First-principles data

TM gives a (110)-oriented GaIr2Zn surface (space group P4/mmm) (12.7 Å film) a calculated electronic band gap of 0.00 eV.
HSE06 gives a (100)-oriented CuIr surface (space group C2/m) (17.1 Å film) a calculated electronic band gap of 0.00 eV.
r²SCAN predicts that a (010)-oriented Cd3PbS4 surface (space group Cm) (4.2 Å film) (remark: doubtful: this method may have relaxed the cell to another structure than the given one) has a calculated electronic band gap of 2.67 eV.
HSE06 gives the (110) surface of Co2ZnSi (space group P4/mmm) (3.8 Å film) a calculated electronic band gap of 0.00 eV.
HSE06 gives a (001)-oriented RhSiTa surface (space group Pnma) (10.9 Å film) a calculated electronic band gap of 0.00 eV.
LDA gives the (11-20) surface of CaZrNi2Sb2 (space group R3m) (8.7 Å film) a calculated electronic band gap of 0.19 eV.
HSEsol predicts that MgAs2O6 (space group P-31m) has a calculated electronic band gap of 5.27 eV.
HSE06 gives the (11-20) surface of IrCu3Al6 (space group P3m1) (4.1 Å film) a calculated electronic band gap of 0.00 eV.